Calculated properties

Crystal & Space group & Functional & Result \\
\hline
C6H8AgN3O2 & P21 & r2SCAN+rVV10 & electron mass (along b) 1.8 m_e; electron mass (at 4° from a) 3.2 m_e; electron mass (at 4° from the normal to the ab plane) 25 m_e \\
BiICl$_2$ & C2/m & r2SCAN+rVV10 & electron mass (normal to the bc plane) 0.50 m_e; electron mass (along b) 0.61 m_e; electron mass (along c) 2.4 m_e \\